Simulation summary

aqueous conversion of [Zn(CH4N2O)(H2O)5]²⁺ (octahedral, singlet, ligand bound by 1 carbonyl O) to [Zn(CH4N2O)(H2O)4]²⁺ (trigonal bipyramidal, singlet, ligand bound by 1 carbonyl O), balanced by liquid water; ligand, in any protonation state: urea by LC-ωPBE-D3(BJ)/SMD//B3LYP-D4 with no outer waters (remark: not checked against measurements) -> ΔG°(25 °C) 6.4 kJ/mol
aqueous conversion of [CoF3(H2O)2]⁻ (trigonal bipyramidal, quartet) to [CoF3(H2O)3]⁻ (octahedral, quartet), water in the balanced reaction taken as liquid by ωB97M-V/SMD//B3LYP-D4 with no outer waters (remark: not checked against measurements) -> ΔG°(25 °C) 16.2 kJ/mol
aqueous conversion of [Bi(H2PO4)(H2O)7]²⁺ (square antiprismatic, singlet, ligand bound by 1 phosphoryl O, protonated at phosphoryl O ×2) to [Bi(H2PO4)(H2O)6]²⁺ (capped trigonal prismatic, singlet, ligand bound by 1 phosphoryl O, protonated at phosphoryl O ×2), balanced by liquid water; ligand, in any protonation state: phosphate by PBE0-D3(BJ)/SMD//B3LYP-D4 with no outer waters (remark: not checked against measurements) -> ΔG°(25 °C) 0.1 kJ/mol
aqueous conversion of [MoO2(C6H5O)(OH)(H2O)2] (distorted octahedral, singlet, ligand bound by 1 phenolic O) to [MoO2(C6H6O)(OH)2] (trigonal bipyramidal, singlet, ligand bound by 1 phenolic OH), balanced by liquid water; ligand, in any protonation state: phenolate by r2SCAN-D4/SMD//B3LYP-D4 with no outer waters (remark: not checked against measurements) -> ΔG°(25 °C) 11.6 kJ/mol
aqueous conversion of [MoO2(C2HO4)2(H2O)2] (distorted octahedral, singlet, ligand bound by 2 carboxyl O, protonated at carboxyl O ×2) to [MoO2(C2HO4)2] (octahedral, singlet, ligand bound by 4 carboxyl O, protonated at carboxyl O ×2), balanced by liquid water; ligand, in any protonation state: oxalate by r2SCAN-D4/SMD//B3LYP-D4 with no outer waters (remark: not checked against measurements) -> ΔG°(25 °C) -26.8 kJ/mol
aqueous conversion of [Cu(C7H6N2)(H2O)2]⁺ (distorted T-shaped, singlet, ligand bound by 1 ring N, protonated at ring N) to [Cu(C7H6N2)(H2O)]⁺ (linear, singlet, ligand bound by 1 ring N, protonated at ring N), balanced by liquid water; ligand, in any protonation state: benzimidazole by ωB97M-V/SMD//B3LYP-D4 with no outer waters (remark: not checked against measurements) -> ΔG°(25 °C) -2.5 kJ/mol
the aqueous conversion of [In(NCS)(H2O)5]²⁺ (octahedral, singlet, ligand bound by 1 N) to [In(NCS)(H2O)6]²⁺ (pentagonal bipyramidal, singlet, ligand bound by 1 N), balanced by liquid water; ligand, in any protonation state: thiocyanate by LC-ωPBE-D3(BJ)/SMD//B3LYP-D4 with no outer waters (remark: not checked against measurements) -> ΔG°(25 °C) 27.0 kJ/mol
aqueous conversion of [Co(C5H7O2)(OH)(H2O)3] (octahedral, quartet, ligand bound by 2 carbonyl O) to [Co(C5H7O2)(OH)(H2O)2] (trigonal bipyramidal, quartet, ligand bound by 2 carbonyl O), balanced by liquid water; ligand, in any protonation state: acetylacetonate by ωB97M-V/SMD//B3LYP-D4 with 12 explicit outer waters and a learned potential's vibrations (remark: not checked against measurements; unsure by about 10 kJ/mol) -> ΔG°(25 °C) 20.0 kJ/mol
aqueous conversion of [Zr(OH)3(H2O)3]⁺ (octahedral, singlet) to [Zr(OH)3(H2O)4]⁺ (pentagonal bipyramidal, singlet), water in the balanced reaction taken as liquid by ωB97M-V/SMD//B3LYP-D4 with 12 explicit outer waters and a learned potential's vibrations (remark: not checked against measurements; unsure by about 10 kJ/mol) -> ΔG°(25 °C) 7.0 kJ/mol
the aqueous conversion of [Ti(H3SiO4)(OH)5]²⁻ (octahedral, singlet, ligand bound by 1 O, protonated at O ×3) to [TiO(H3SiO4)(OH)3]²⁻ (square pyramidal, singlet, ligand bound by 1 O, protonated at O ×3), balanced by liquid water; ligand, in any protonation state: silicate by PBE0-D3(BJ)/SMD//B3LYP-D4 with no outer waters (remark: not checked against measurements) -> ΔG°(25 °C) -21.1 kJ/mol
aqueous conversion of [Sn(OH)2(H2O)] (distorted trigonal pyramidal, singlet) to [Sn(OH)2(H2O)2] (seesaw, singlet), water in the balanced reaction taken as liquid by LC-ωPBE-D3(BJ)/SMD//B3LYP-D4 with no outer waters (remark: not checked against measurements) -> ΔG°(25 °C) 12.0 kJ/mol
the aqueous conversion of [Bi(C5H7O2)(H2O)6]²⁺ (square antiprismatic, singlet, ligand bound by 2 carbonyl O) to [Bi(C5H7O2)(H2O)3]²⁺ (square pyramidal, singlet, ligand bound by 2 carbonyl O), balanced by liquid water; ligand, in any protonation state: acetylacetonate by ωB97M-V/SMD//B3LYP-D4 with no outer waters (remark: not checked against measurements) -> ΔG°(25 °C) -1.1 kJ/mol
aqueous conversion of [Zr(NO3)(OH)(H2O)5]²⁺ (dodecahedral, singlet, ligand bound by 2 O) to [Zr(NO3)(OH)(H2O)4]²⁺ (pentagonal bipyramidal, singlet, ligand bound by 2 O), balanced by liquid water; ligand, in any protonation state: nitrate by r2SCAN-D4/SMD//B3LYP-D4 with no outer waters (remark: not checked against measurements) -> ΔG°(25 °C) 4.8 kJ/mol
aqueous conversion of [Sb(C5H7O2)(OH)2] (seesaw, singlet, ligand bound by 2 carbonyl O) to [Sb(C5H7O2)(OH)2(H2O)] (square pyramidal, singlet, ligand bound by 2 carbonyl O), balanced by liquid water; ligand, in any protonation state: acetylacetonate by PBE0-D3(BJ)/SMD//B3LYP-D4 with no outer waters (remark: not checked against measurements) -> ΔG°(25 °C) 14.7 kJ/mol
aqueous conversion of [Sb(C6H6O7)(OH)] (distorted seesaw, singlet, ligand bound by 1 alcohol O and 2 carboxyl O, protonated at carboxyl O ×2) to [Sb(C6H5O7)(H2O)] (seesaw, singlet, ligand bound by 1 alcohol O and 2 carboxyl O, protonated at carboxyl O), balanced by liquid water; ligand, in any protonation state: citrate by ωB97M-V/SMD//B3LYP-D4 with no outer waters (remark: not checked against measurements) -> ΔG°(25 °C) 8.4 kJ/mol
aqueous conversion of [In(H2P2O7)(H2O)5]⁺ (octahedral, singlet, ligand bound by 1 phosphoryl O, protonated at phosphoryl O ×2) to [In(H2P2O7)(H2O)4]⁺ (octahedral, singlet, ligand bound by 2 phosphoryl O, protonated at phosphoryl O ×2), balanced by liquid water; ligand, in any protonation state: pyrophosphate by ωB97M-V/SMD//B3LYP-D4 with 12 explicit outer waters and a learned potential's vibrations (remark: not checked against measurements; unsure by about 10 kJ/mol) -> ΔG°(25 °C) 6.0 kJ/mol
aqueous conversion of [CoCl6]³⁻ (octahedral, singlet) to [CoCl6]³⁻ (octahedral, quintet) by LC-ωPBE-D3(BJ)/SMD//B3LYP-D4 with no outer waters (remark: not checked against measurements; a closed shell was kept, though an open one is lower) -> ΔG°(25 °C) 2.6 kJ/mol
aqueous conversion of [Ce(H3SiO4)(H2O)7]³⁺ (dodecahedral, singlet, ligand bound by 1 O, protonated at O ×3) to [Ce(H3SiO4)(H2O)8]³⁺ (tricapped trigonal prismatic, singlet, ligand bound by 1 O, protonated at O ×3), balanced by liquid water; ligand, in any protonation state: silicate by ωB97M-V/SMD//B3LYP-D4 with 12 explicit outer waters and a learned potential's vibrations (remark: not checked against measurements; unsure by about 10 kJ/mol) -> ΔG°(25 °C) 13.0 kJ/mol
aqueous conversion of [Ni(NH3)4(H2O)2]²⁺ (octahedral, triplet) to [Ni(NH3)4]²⁺ (square planar, singlet), water in the balanced reaction taken as liquid by r2SCAN-D4/SMD//B3LYP-D4 with no outer waters (remark: not checked against measurements) -> ΔG°(25 °C) 40.4 kJ/mol
aqueous conversion of [Ce(C6H4O2)(H2O)7]⁺ (tricapped trigonal prismatic, doublet, ligand bound by 2 phenolic O) to [Ce(C6H4O2)(H2O)7]⁺ (dodecahedral, doublet, ligand bound by 1 phenolic O), ligand, in any protonation state: catecholate by PBE0-D3(BJ)/SMD//B3LYP-D4 with no outer waters (remark: not checked against measurements) -> ΔG°(25 °C) 11.7 kJ/mol
aqueous conversion of [Sn(OH)(H2O)3]⁺ (distorted seesaw, singlet) to [Sn(OH)(H2O)2]⁺ (trigonal pyramidal, singlet), water in the balanced reaction taken as liquid by ωB97M-V/SMD//B3LYP-D4 with no outer waters (remark: not checked against measurements) -> ΔG°(25 °C) 0.7 kJ/mol
aqueous conversion of [Mg(C2H6O7P2)(H2O)4] (octahedral, singlet, ligand bound by 2 phosphoryl O, protonated at alcohol O and phosphoryl O ×2) to [Mg(C2H6O7P2)(H2O)3] (octahedral, singlet, ligand bound by 1 alcohol OH and 2 phosphoryl O, protonated at coordinated alcohol O and phosphoryl O ×2), balanced by liquid water; ligand, in any protonation state: 1-hydroxyethane-1,1-diphosphonate by LC-ωPBE-D3(BJ)/SMD//B3LYP-D4 with no outer waters (remark: not checked against measurements) -> ΔG°(25 °C) 2.0 kJ/mol
aqueous conversion of [Ta(SO3)(OH)3(H2O)] (distorted octahedral, singlet, ligand bound by 2 O) to [Ta(SO3)(OH)3(H2O)2] (octahedral, singlet, ligand bound by 1 O), balanced by liquid water; ligand, in any protonation state: sulfite by PBE0-D3(BJ)/SMD//B3LYP-D4 with no outer waters (remark: not checked against measurements) -> ΔG°(25 °C) 17.7 kJ/mol
formation of trigonal bipyramidal [TiF$_3$(OH)(H$_2$O)] (singlet) from distorted octahedral [TiF$_3$(OH)(H$_2$O)$_2$] (singlet) in water, water in the balanced reaction taken as liquid by ωB97M-V/SMD//B3LYP-D4 with no outer waters (remark: not checked against measurements) -> ΔG°(25 °C) 13.7 kJ/mol